First-principles data

[r2SCAN+SOC] Li-Zn-Sn compound Li2ZnSn (Fm-3m), mobile electrons (remark: The undoped crystal's own electrons and holes change the coefficient by 10 μV/K or more up to 10²¹ per cm³ at 300 K, up to 10²¹ at 600 K and up to 10²¹ at 900 K, and the second set's often at heavier doping and lower temperature too. Those values, of which some even have their sign reversed, hang on the overlap, and on giving electrons and holes the same relaxation time. r2SCAN can close a real gap. HSE06 gives these bands no gap): S (900 K, doping 1e+18 cm⁻³) = 7 μV K⁻¹, S (900 K, doping 1e+19 cm⁻³) = 7 μV K⁻¹, S (900 K, doping 1e+20 cm⁻³) = 7 μV K⁻¹, S (900 K, doping 1e+21 cm⁻³) = 6 μV K⁻¹
[r2SCAN+SOC] Sm-Au-Sn compound SmAuSn (P6_3mc), mobile electrons (remark: The undoped crystal's own electrons and holes change the coefficient by 10 μV/K or more up to 10²¹ per cm³ at 300 K, up to 10²¹ at 600 K and up to 10²¹ at 900 K, and the second set's often at heavier doping and lower temperature too. Those values hang on the overlap, and on giving electrons and holes the same relaxation time. r2SCAN can close a real gap. In the DFT code and without spin-orbit coupling, HSE06 gives these bands no gap): S (300 K, doping 1e+18 cm⁻³) = -21 μV K⁻¹, S (300 K, doping 1e+19 cm⁻³) = -21 μV K⁻¹, S (300 K, doping 1e+20 cm⁻³) = -27 μV K⁻¹, S (300 K, doping 1e+21 cm⁻³) = -39 μV K⁻¹
[r2SCAN+U+rVV10] γ-iron oxyhydroxide (Cmc2_1), 300 K: frequency below which phonons contribute 50% of κL in 100 nm grains = 117 cm^-1, frequency below which phonons contribute 90% of κL in 100 nm grains = 304 cm^-1
[DFT (r2SCAN)] Cu2ZnSiSe4 (I-4), at 600 K: frequency below which phonons contribute 50% of κL in 100 nm grains = 41 cm^-1, frequency below which phonons contribute 90% of κL in 100 nm grains = 84 cm^-1
[DFT (r2SCAN)] platinum telluride (Pt2Te) (P6_3/mmc): ħω_p,a = 5.7 eV, ωp (E ∥ c) = 7.3 eV
[hybrid DFT (HSE06)] magnesium bromide (P-3m1): electronic part of the relative permittivity (εel) = 3.23, optical refractive index = 1.80, n_max − n_min = 0.086, reflectivity below the band gap = 0.081, electronic part of the polarisability (αel) = 8.09 Å³ per formula unit
[PBEsol+U] rhodochrosite (MnCO3) (R-3c): highest infrared-active longitudinal optical mode frequency = 1544 cm^-1
[DFT (r2SCAN)] CaZrV2O8 (I-4m2): ΔHf = -3.06 eV atom⁻¹